DFT results

Calculations on (011)-twinned MnP-type NiSi with Ni replaced by Ti at the twin boundary (with 1.51 solute atoms per square nanometre) with LAK + Landauer transport (remark: the same calculation in r2SCAN missed its lab check on pure metals' clean boundaries; may not be converged) yield an excess specific resistance relative to the clean boundary of 0.040 fΩ m², a RA product of 1.93 fΩ m², a mean reflection coefficient for electrons of 51.8 % and a G/A (Landauer) of 0.2692 ×10¹⁵ S/m².